Computed values

formula & measured & method & remark & electron barrier height [eV] & hole barrier height [eV] \\
\hline
BaAg5(11-21) (P6/mmm)/CaSO4(001) (Cmcm) stack & - & r2SCAN+rVV10 with HSE06 band edges & this method failed a lab check: a barrier's change between two metals on one substrate & 2.84 & 5.37 \\
interface between Al and Ge(111) & Al on Ge: Schottky barrier for electrons 0.48 eV (298 K, vacuum-cleaved surface, capacitance intercept), Schottky barrier for holes 0.18 eV (interface Fermi level above valence band maximum) & r2SCAN with HSE06 band edges & - & 0.551 & 0.102 \\
MgPd(111) (Pm-3m)/InSiTe3(0001) (P-31m) stack & - & r2SCAN+rVV10 with HSE06 band edges & this method failed a lab check: a barrier's change between two metals on one substrate & 0.109 & 0.764 \\
interface between Lu and InGaAs2(001) & - & r2SCAN with HSE06 band edges & this method failed a lab check: a barrier's change between two contacts on one III–V crystal; this method failed a lab check: a barrier's change between two nitrides or other such compounds on Si or Ge & -0.473 & 0.992 \\